Simulation summary

We ran r2SCAN meta-GGA on Al₃PAsSb [P3m1] and found that its me* is 0.38 m₀.
When Mg2PbCl6 [P-31m] (-1.5% biaxial strain in the (0001) plane) is calculated with DFT-LDA, the me* is 0.82 m₀.
When In₃Al₃As₄P₂ [Cm] is calculated with r2SCAN-L, the me* is 0.12 m₀.
When C2N4O4S3 [C2/c] is calculated with rVV10, the me* is 2.88 m₀.
We ran PBEsol+D3(BJ) on C₃H₈ClNO₄ [P2₁/c] (1 GPa) and found that its me* is 1.22 m₀.
When Al₇As₄Sb₃ [R3] is calculated with LAK, the me* is 0.35 m₀.
When the magnesium lithium lead sulfide MgLi₂PbS₄ [I-42m] is calculated with PBEsol+D3(BJ), the me* is 0.28 m₀.
We ran rev-vdW-DF2 on the tin zinc oxide Sn₂ZnO₃ [P2₁/m] and found that its me* is 1.26 m₀.
We ran r2SCAN+D3(BJ) on C₁₄H₂₄Si₂ [C2/m] (1 GPa) (remark: doubtful) and found that its me* is 2.06 m₀.
When Ge₆SnSe₈ [R-3] is calculated with LAK, the me* is 0.63 m₀.
We ran DFT-LDA on Al4CO4 [Cmc21] (+0.5% uniaxial strain along [001]) and found that its me* is 0.40 m₀.
When the strontium calcium silver oxide SrCaAg₂O₄ [C2/c] is calculated with PBEsol+D3(BJ), the me* is 0.45 m₀.